Computed values

According to PBEsol, the Rb2CaSn2Se4 (010) surface (space group C2/m, #12) (t_film = 4.2 Å) has a surface energy γ of 0.27 J m⁻².
According to PBEsol, the CaCu2GeS4 (100) surface (space group I-42m, #121) (t_film = 11.6 Å) has an electron affinity (EA) of 3.74 eV.
According to PBEsol, a slab cut parallel to the (100) plane of YAl3O6 (slab thickness of about 10 Å, indexed in the ordered cell, Al atoms nearest the surface replaced with Lu) has an average nearest-neighbor distance ⟨dNN⟩ of 1.882 Å, a vertical distance between the top and bottom atoms of 9.567 Å and a nearest-neighbor distance between a substituted site and the rest of the film of 1.921 Å.
According to r2SCAN, Nb substituting for W (Nb_{W}) in α-WP2 (on 1 of 12 sublattice sites) has a unit cell dimension a of 8.514 Å, a lattice parameter b of 3.202 Å, a c of 7.469 Å, a doped-site bond distance d_avg, averaged over the 11 nearest neighbours of 2.714 Å and an atomic volume change ΔΩ/Ω0 of 0.783 %.
At the PBEsol level, LiEuO2 (space group Pnma) shows a magnetic moment per atom of 1.50 μ_B/atom.
At the AM05 level, the HfPdCu (110) surface (space group I4mm, #107) (t_film = 9.5 Å) (remark: doubtful: it includes the strain energy of another functional's geometry) shows a surface energy γ of 1.93 J m⁻².
At the HSE06 level, Zn substituting for In (Zn_{In}) (site 1 of 4) in In2AlAs3 (space group P1, #1) (on 1 of 12 sublattice sites) (remark: doubtful: the k-mesh, or the interpolation on it, may be too coarse) shows a substitutional energy of 0.83 eV.
At the OFR2 level, Sc substituting for Zr (Sc_{Zr}) in 1T-ZrTe2 (on 1 of 9 sublattice sites) (remark: doubtful: it includes the strain energy of another functional's geometry) shows a substitutional energy of -0.33 eV.
At the r2SCAN level, a neutral missing S atom (v_{S}) (site 6 of 7) in Hf2Sn2S7Se (space group Pm, #6) (supercell of 24 atoms) shows a theoretical widest gap in the density of states around EF of 0.402 eV and a theoretical energy of the lowest unoccupied state relative to the highest occupied state of 0.402 eV.
At the PET-OMat-S (machine-learned potential) level, SrPb4Se2S3 (space group Immm, #71) shows a highest zone-center phonon frequency of the computed cell of 212.4 1/cm and a formation energy referenced to the Immm phases of SrPb4Se5 and SrPb4S5 of 13.86 meV atom⁻¹.
According to PBEsol, the SrScPt2Zn (100) surface (space group I-4m2, #119) (t_film = 10.4 Å) has a work function Φ of 3.55 eV.
At the r2SCAN+rVV10 level, Ni substituting for Fe (Ni_{Fe}) in Sc3FeSi3 (space group C2/m, #12) (on 1 of 6 sublattice sites) shows a density of states within about 0.4 eV of the Fermi energy of 0.566 states/eV per atom.